1. amorphous InZnO_x (In/Zn = 1/3), Zn atom (bonded to 3 O at 1.87 to 1.91 Å), defect-free, quenched sample 3: LAK on r²SCAN geometries (remark: such values missed their lab check; a learned potential made the glass) ⁶⁷Zn NQCC (C_Q) 52.0 MHz